formula; symmetry; theory; remark; result
Sr2Sn; Fm-3m; r2SCAN; -; "electron DOS effective mass 1.2 m_0; CB effective density of states at 300 K 3.3e+19 per cm³; energy separation to the next conduction band 1.04 eV; hole effective mass m_h* 1.7 m_0; valence band DOS mass 7.5 m_0; 300 K effective density of valence-band states N_V 5.2e+20 per cm³"
Ti5Ta2Rh; Fmm2; r2SCAN; -; "reflectivity at 450 nm 53 %; reflectivity at 550 nm 60 %; reflectivity at 633 nm 57 %; reflectivity at 650 nm 58 %"
BaYBO4; P21/m; r2SCAN; -; elastic modulus c46 -4.7 GPa
CaLaFeSnO6; Pc; r2SCAN+U; -; "magnitude of the La quadrupole coupling constant 61.4 MHz; highest nuclear quadrupole resonance frequency of lanthanum 13.0 MHz; EFG tensor eigenvalue V_zz for Fe 0.52 ×10²¹ V/m²; Fe quadrupolar asymmetry parameter η_Q 0.90; EFG tensor eigenvalue V_zz for Sn 1.29 ×10²¹ V/m²; Sn quadrupolar asymmetry parameter η_Q 0.92"
Ba2Pt3SnO12; Cm; r2SCAN; -; "mean Bader atomic volume of barium 27.4 Å³; mean Bader atomic volume of platinum 11.7 Å³; mean Bader atomic volume of tin 10.2 Å³; mean Bader atomic volume of oxygen 13.1 Å³"
Ca2MgPt2Ge3; Cm; r2SCAN; -; "volume-normalized absorption cross section of a small nanosphere in water (400–700 nm) 18 μm²/μm³; volume-normalized absorption cross section of a small nanosphere in water (700–1350 nm) 6.8 μm²/μm³"
MnCrN2; P63/mmc; r2SCAN; With all its spins parallel, the crystal lies 98 meV per spin above this order in r2SCAN, which is far less than in the model. So its spins don't follow the model, and none of these values can be relied on; Weiss temperature -1110 K
Cu3Ag4; I4/mmm; r2SCAN; -; "ħω_p (intraband, unscreened) 8.72 eV; minimum principal-axis bare plasma energy ħω_p,min 8.44 eV; localized surface plasmon resonance quality factor −ε_1/ε_2 at 633 nm 3.7; solar absorptivity of the opaque material 15 %; visible light transmittance of a 10 nm film 49 %; width of the hyperbolic region 0.00 eV"
(H3O)SO3Cl; Pnma; r2SCAN+rVV10; -; "formation energy relative to the convex hull 0.0 meV atom⁻¹; cohesion energy 3.65 eV atom⁻¹; density 2.06 g/cm^3"
K2Ni2NpS4; C2/m; r2SCAN; -; "size of the spin moment per nickel atom with spin-orbit interaction included 0.87 Bohr magnetons; size of the spin moment per neptunium atom with spin-orbit interaction included 2.87 Bohr magnetons"
D024 HfPd3; P63/mmc; r2SCAN; -; "reflectivity at 450 nm 63 %; reflectivity at 550 nm 57 %; reflectivity at 633 nm 54 %; reflectivity at 650 nm 54 %"
LaGd2Mg3Pd2Au; Amm2; r2SCAN; -; atomic volume 23.0 A^3/atom
Bi3SeBr7; P3m1; r2SCAN+rVV10 shifted to the HSE06 gap; -; "ordinary refractive index at 589 nm 2.67; index of refraction along c at a wavelength of 589 nm 2.55"
MoO2-type TcO2; -; r2SCAN shifted to the HSE06 gap; -; "static index of refraction (electronic only) 3.23; high-frequency relative permittivity 10.5; refractive index n (λ = 589 nm) 3.92; optical anisotropy Δn in the long-wavelength limit 0.249; birefringence Δn at 589 nm 0.336; E_onset (direct absorption, α = 1/μm) 1.83 eV"
HfTeSe; C2/m; r2SCAN+rVV10 shifted to the HSE06 gap; -; "calculated onset–gap separation (E_onset − E_gap) 0.75 eV; E_onset (direct absorption, α = 10/μm) 1.64 eV; optical absorption coefficient for vertical transitions at a wavelength of 589 nm 61 per μm; theoretical maximum power conversion efficiency of a 0.5 μm thick solar cell from direct absorption 4.6 %"
Sr3Fe3N5; P-1; r2SCAN; -; formation energy from the elements -0.65 eV atom⁻¹